Calculated properties

At the r²SCAN+rVV10 level, a single Co adatom on Ta(110) with Zr in a quarter of its top layer (remark: functionals disagree on its spin; the slab's magnetism may be an artefact; the added element's arrangement is assumed) shows a shortest distance to an Ta atom at the most stable adsorption site of 2.47 angstrom, a height above the topmost atom of the clean surface at the most stable adsorption site of 1.41 angstrom, a Bader charge in the most favourable adsorption site of -0.70 e and a Hirshfeld spin moment (absolute value) of the adsorbed atom at its global-minimum adsorption site of 1.65 μ_B.
According to r²SCAN+rVV10, a single F adatom on clean TaC(100) has a shortest distance to an Ta atom at the most stable adsorption site of 1.90 angstrom, a height above the topmost atom of the clean surface at the most stable adsorption site of 2.01 angstrom, a Bader charge in the most favourable adsorption site of -0.70 e and a Hirshfeld spin moment (absolute value) of the adsorbed atom at its global-minimum adsorption site of 0.00 μ_B.